Calculated properties

| Compound | Space group | Method | Result |
|---|---|---|---|
| Cd4Ti2O | P-3m1, #164 | r²SCAN | crystal density 7.86 g/cm^3; energy above the lowest-energy combination of other phases 68 meV per atom; E_coh per atom 3.14 eV per atom; Fermi-level density of states 0.35 per eV per atom |
| full-Heusler GaNbFe2 | Fm-3m, #225 | PBE | crystal density 8.80 g/cm^3; energy above the lowest-energy combination of other phases -67 meV per atom; E_coh per atom 5.13 eV per atom |